DFT results

With PBEsol, we obtain for BeCaGa [P6̄m2] an enthalpy of formation of -0.17 eV atom⁻¹.
Calculations on LiN₄Zr₃ [I4/mmm] with r²SCAN yield an enthalpy of formation of -1.76 eV atom⁻¹.
Calculations on Li₂Na₄Te₅ [Imm2] with r²SCAN yield an enthalpy of formation of -0.86 eV atom⁻¹.
With r²SCAN, we obtain for F₂HLiSr [P4/mmm] an enthalpy of formation of -2.70 eV atom⁻¹.